Simulation summary

[DFT (r2SCAN)] AlCuC2O6 [R-3, no. 148]: G_VRH = 28.42 GPa, Hill Young's modulus EH = 78.52 GPa, elastic stiffness coefficient c11 = 272.2 GPa, elastic stiffness coefficient c12 = 86.46 GPa, elastic stiffness coefficient c13 = 59.15 GPa
[DFT-PBEsol] FeF2 [P4_2/mnm, no. 136]: G_VRH = 32.83 GPa, Hill Young's modulus EH = 89.72 GPa, maximum site-projected spin moment = 3.573 μB [expt.: ordered moment 4 μB (for Fe, 23 K)]
[MACE-MPA-0+D3(BJ) (machine-learned potential)] beta-AgI: G_VRH = 4.17 GPa, Hill Young's modulus EH = 11.96 GPa, elastic stiffness coefficient c11 = 35.20 GPa, elastic stiffness coefficient c12 = 27.80 GPa, elastic stiffness coefficient c13 = 25.59 GPa, elastic stiffness coefficient c33 = 42.81 GPa [expt.: shear modulus 4.39 GPa (wurtzite, 298 K, Hill average of measured single-crystal constants, ultrasonic pulse), Young's modulus 12 GPa (β), C11 29.3 GPa (wurtzite, 298 K), C12 21.3 GPa (β, single crystal, 298 K, constant electric field), C13 19.6 GPa (wurtzite, 298 K), C33 35.4 GPa (β, single crystal, 298 K, constant electric field)]
[MACE-MPA-0 (machine-learned potential)] CuAg2O3 [C2/c, no. 15]: G_VRH = 13.83 GPa, Hill Young's modulus EH = 39.46 GPa
[PET-OMat-S (machine-learned potential)] HgCdSe2 [P-4m2, no. 115]: G_VRH = 14.09 GPa, Hill Young's modulus EH = 38.06 GPa, elastic stiffness coefficient c11 = 66.14 GPa, elastic stiffness coefficient c12 = 23.81 GPa, elastic stiffness coefficient c13 = 37.12 GPa, elastic stiffness coefficient c33 = 52.51 GPa
[PET-OMAD-S (machine-learned potential)] YS [Fm-3m, no. 225], cell parameters taken from ScS: G_VRH = 65.37 GPa, Hill Young's modulus EH = 176.5 GPa, elastic stiffness coefficient c11 = 516.5 GPa, elastic stiffness coefficient c12 = 35.45 GPa, elastic stiffness coefficient c44 = 15.72 GPa, Poisson's ratio (Hill) = 0.350 [expt.: unstrained YS (NaCl type, Fm-3m): shear modulus 48.88 GPa (polycrystal), Poisson's ratio 0.284 (polycrystal)]
[Stillinger-Weber (force field)] hexagonal CdTe [P6_3mc, no. 186]: G_VRH = 19.94 GPa, Hill Young's modulus EH = 51.76 GPa, elastic stiffness coefficient c11 = 70.58 GPa, elastic stiffness coefficient c12 = 30.35 GPa, elastic stiffness coefficient c13 = 26.96 GPa, elastic stiffness coefficient c33 = 73.96 GPa [expt.: CdTe (F-43m): shear modulus 14.2 GPa, Young's modulus 38.1 GPa (literature aggregate value)]
[PET-OMat-S (machine-learned potential)] NiCu2Al5 [Pmm2]: G_VRH = 36.76 GPa, Hill Young's modulus EH = 98.96 GPa
[DFT-PBE] zinc-blende CdSe: G_VRH = 14.91 GPa, Hill Young's modulus EH = 40.20 GPa, elastic stiffness coefficient c11 = 55.73 GPa, elastic stiffness coefficient c12 = 38.18 GPa, elastic stiffness coefficient c44 = 21.27 GPa [expt.: CdSe (F-43m): Young's modulus 53 GPa (film, on GaSb (211)B substrate, nanoindentation); CdSe (P63mc): shear modulus 15.3 GPa]
[MACE-MPA-0 (machine-learned potential)] Co8CN [Fm-3m, no. 225]: G_VRH = 106.0 GPa, Hill Young's modulus EH = 270.4 GPa, elastic stiffness coefficient c11 = 390.1 GPa, elastic stiffness coefficient c12 = 105.3 GPa, elastic stiffness coefficient c44 = 86.93 GPa, Poisson's ratio (Hill) = 0.275
[GFN1-xTB (tight binding)] Al2PAs [P3m1]: G_VRH = 32.74 GPa, Hill Young's modulus EH = 84.81 GPa, elastic stiffness coefficient c11 = 120.9 GPa, elastic stiffness coefficient c12 = 47.53 GPa, elastic stiffness coefficient c13 = 38.85 GPa, elastic stiffness coefficient c33 = 128.6 GPa
[PET-MAD-S 1.6 (machine-learned potential)] TaP [I41md], on the lattice of TaAs: G_VRH = 91.92 GPa, Hill Young's modulus EH = 231.0 GPa, elastic stiffness coefficient c11 = 295.1 GPa, elastic stiffness coefficient c12 = 118.5 GPa, elastic stiffness coefficient c13 = 96.74 GPa, elastic stiffness coefficient c33 = 226.9 GPa
[GFN1-xTB (tight binding)] CuPt-ordered Ga2PAs: G_VRH = 34.31 GPa, Hill Young's modulus EH = 87.12 GPa, elastic stiffness coefficient c11 = 115.0 GPa, elastic stiffness coefficient c12 = 41.36 GPa, elastic stiffness coefficient c13 = 33.32 GPa, elastic stiffness coefficient c33 = 121.1 GPa
[PET-OMat-S (machine-learned potential)] GaIn3Sb4 [P-43m, no. 215]: G_VRH = 18.69 GPa, Hill Young's modulus EH = 47.95 GPa, elastic stiffness coefficient c11 = 52.49 GPa, elastic stiffness coefficient c12 = 28.97 GPa, elastic stiffness coefficient c44 = 25.49 GPa, Poisson's ratio (Hill) = 0.283
[SevenNet-0 (machine-learned potential)] SnPbCs2F6 [P4/mmm, no. 123]: G_VRH = 15.98 GPa, Hill Young's modulus EH = 42.50 GPa, elastic stiffness coefficient c11 = 76.98 GPa, elastic stiffness coefficient c12 = 23.70 GPa, elastic stiffness coefficient c13 = 24.00 GPa, elastic stiffness coefficient c33 = 76.10 GPa
[MACE-MPA-0 (machine-learned potential)] SnMg5CaGeO2 [Amm2, no. 38]: G_VRH = 41.38 GPa, Hill Young's modulus EH = 102.9 GPa
[DFT-PBEsol] AlGaAsSb [Pmm2, no. 25]: G_VRH = 34.16 GPa, Hill Young's modulus EH = 86.16 GPa
[PET-OMat-S (machine-learned potential)] L12 Pt3Ni: G_VRH = 74.72 GPa, Hill Young's modulus EH = 201.7 GPa, elastic stiffness coefficient c11 = 295.4 GPa, elastic stiffness coefficient c12 = 188.0 GPa, elastic stiffness coefficient c44 = 93.19 GPa, Poisson's ratio (Hill) = 0.350
[SevenNet-l3i5 (machine-learned potential)] W2TaN3 [P-6m2]: G_VRH = 118.7 GPa, Hill Young's modulus EH = 320.9 GPa, elastic stiffness coefficient c11 = 478.2 GPa, elastic stiffness coefficient c12 = 282.4 GPa, elastic stiffness coefficient c13 = 263.8 GPa, elastic stiffness coefficient c33 = 703.7 GPa
[DFT (LDA)] Ga2InAs3 [I-4m2, no. 119] (remark: doubtful): G_VRH = 36.28 GPa, Hill Young's modulus EH = 91.93 GPa, elastic stiffness coefficient c11 = 119.7 GPa, elastic stiffness coefficient c12 = 29.11 GPa, elastic stiffness coefficient c13 = 48.21 GPa, elastic stiffness coefficient c33 = 100.9 GPa
[DFT-PBEsol] wurtzite AlAs: G_VRH = 37.86 GPa, Hill Young's modulus EH = 96.70 GPa, elastic stiffness coefficient c11 = 128.1 GPa, elastic stiffness coefficient c12 = 50.62 GPa, elastic stiffness coefficient c13 = 36.69 GPa [expt.: AlAs (F-43m): shear modulus 42.4 GPa, Young's modulus 116 GPa]
[PET-OMat-S (machine-learned potential)] Fe [Fm-3m, no. 225]: G_VRH = 99.92 GPa, Hill Young's modulus EH = 229.4 GPa, elastic stiffness coefficient c11 = 168.7 GPa, elastic stiffness coefficient c12 = 78.70 GPa, elastic stiffness coefficient c44 = 169.1 GPa, Poisson's ratio (Hill) = 0.148 [expt.: Fe (phase not stated): Young's modulus 205 GPa (polycrystal, average); Fe (α bcc, Im-3m): shear modulus 82 GPa; Fe (α): Poisson's ratio 0.29 (298 K, isotropic solid)]
[SevenNet-0 (machine-learned potential)] NbSiC2 [P63mc] (remark: doubtful: it relaxed to a cell whose proportions differ from the given one's by over 8%): G_VRH = 59.03 GPa, Hill Young's modulus EH = 160.2 GPa, elastic stiffness coefficient c11 = 287.6 GPa, elastic stiffness coefficient c12 = 143.1 GPa, elastic stiffness coefficient c13 = 159.2 GPa, elastic stiffness coefficient c33 = 203.7 GPa
[MACE-MPA-0 (machine-learned potential)] AlYO3 [R32, no. 155]: G_VRH = 75.20 GPa, Hill Young's modulus EH = 197.1 GPa, elastic stiffness coefficient c11 = 305.6 GPa, elastic stiffness coefficient c12 = 140.6 GPa, elastic stiffness coefficient c13 = 114.1 GPa, elastic stiffness coefficient c33 = 234.0 GPa